Calculated properties

With transition-state theory on r2SCAN+rVV10, we obtain for the reaction Hf-O + H2O → Hf-OH + H-O of one molecule with one Hf-O bond in amorphous HfO2 (at one 1.92 Å bond picked for a low transition state and for a low product, with the attacked Hf bonded to 7 O, and the leaving O to 2 Hf at an angle of 113° to the bond) (remark: not checked against measurements; a learned potential made the glass; other bonds change too; may be several orders of magnitude too high; the search is unsure in glasses with a metal; the attacked bond doesn't fully break; no tunnelling or back reaction) a log10 of the rate constant in s⁻¹ (once the molecule is beside the bond, 25 °C) of 11.0 and a log10 of the rate per bond in s⁻¹ (in equilibrium with the gas at 1 bar, 25 °C) of 11.0.

With transition-state theory on r2SCAN+rVV10, we obtain for the reaction Si-O + HBr → Si-Br + H-O of one molecule with one Si-O bond in phosphorus-doped oxide (PSG) with 1 P per 8 Si (Si32P4O74 cell) (at one 1.61 Å bond picked as typical, with the attacked Si bonded to 4 O, and the leaving O to 2 Si at an angle of 162° to the bond) (remark: not checked against measurements; the glass is a bond-switching model; may be several orders of magnitude too high; the attacked bond doesn't fully break; no tunnelling or back reaction) a log10 of the rate constant in s⁻¹ (once the molecule is beside the bond, 25 °C) of -24.6 and a log10 of the rate per bond in s⁻¹ (in equilibrium with the gas at 1 bar, 25 °C) of -26.1.

Calculations on upward diffusion of subsurface nitrogen at the Ni/Si-terminated (111) facet of NiSi (axes b < a < c, 1.3 N atoms/nm², from its most stable site 2.15 to 4.3 Å deep to that up to 2.15 Å deep) with r2SCAN+rVV10 + harmonic transition-state theory on rescaled rev-vdW-DF2 geometries and vibrations (remark: not checked against measurements; a whole plane shifted sideways, so it may depend on the slab's size) yield a log10 of the rate constant in s⁻¹ (200 °C) of 1.6, a log10 of the rate constant in s⁻¹ (300 °C) of 3.6 and a log10 of the rate constant in s⁻¹ (400 °C) of 5.0.

Calculations on outdiffusion of hydrogen at the IrSi(011) surface with Si termination (axes b < a < c, the most weakly bound atom of an adsorbed layer of 10.2 H atoms/nm² (8 per cell), with the others left on the surface, from its most stable site 2.15 to 4.3 Å deep to that up to 2.15 Å deep, no tunneling) with BEEF-vdW + harmonic transition-state theory on rescaled rev-vdW-DF2 geometries and vibrations (remark: not checked against measurements; a whole plane shifted sideways, so it may depend on the slab's size) yield a log10 of the rate constant in s⁻¹ (200 °C) of 7.5, a log10 of the rate constant in s⁻¹ (300 °C) of 8.4 and a log10 of the rate constant in s⁻¹ (400 °C) of 9.1.

With BEEF-vdW + harmonic transition-state theory on rescaled rev-vdW-DF2 geometries and vibrations, we obtain for fluorine in-diffusion at Al(111) (2.0 F atoms/nm², from its most stable site up to 2.15 Å deep to that 2.15 to 4.3 Å deep) (remark: not checked against measurements) a log10 of the rate constant in s⁻¹ (200 °C) of 4.3, a log10 of the rate constant in s⁻¹ (300 °C) of 5.7 and a log10 of the rate constant in s⁻¹ (400 °C) of 6.7.

With BEEF-vdW + harmonic transition-state theory on rescaled rev-vdW-DF2 geometries and vibrations, we obtain for O out-diffusion at the Al-terminated θ-CuAl2(001) surface (the most weakly bound atom of an adsorbed layer of 9.6 O atoms/nm² (7 per cell), with the others left on the surface, from its most stable site up to 2.15 Å deep to that on the surface) (remark: not checked against measurements; the layer reconstructs the surface, and other reconstructions may be lower; a host atom moved far off its site; a whole plane shifted sideways, so it may depend on the slab's size) a log10 of the rate constant in s⁻¹ (200 °C) of 3.9, a log10 of the rate constant in s⁻¹ (300 °C) of 5.5 and a log10 of the rate constant in s⁻¹ (400 °C) of 6.6.

With transition-state theory on ωB97M(2)//PBE0-D3(BJ) with Lindemann falloff, we obtain for the gas-phase reaction Cu(iPr-amd) → Cu(CH3) + CH3CH(CH3)NC(CH3)NCHCH3 (iPr-amd: N,N'-diisopropylacetamidinate) (remark: the same calculation in ωB97M-V missed its lab check on main-group rates; the saddle lies below the separated products) a log10 of the rate constant in s⁻¹ (300 °C, in 100 Pa of N2) of 4.5.

With transition-state theory on r2SCAN+rVV10, we obtain for the reaction Si-N + H2O → Si-OH + H-N of one molecule with one Si-N bond in Si44N62H26 model of a-SiN:H with 20% hydrogen content (at one 1.79 Å bond picked for a low transition state and for a low product, with the attacked Si bonded to 1 H and 3 N, and the leaving N to 1 H and 2 Si at angles of 109° and 136° to the bond) (remark: not checked against measurements; the glass is a bond-switching model; may be several orders of magnitude too high; no tunnelling or back reaction) a log10 of the rate constant in s⁻¹ (once the molecule is beside the bond, 25 °C) of 2.5.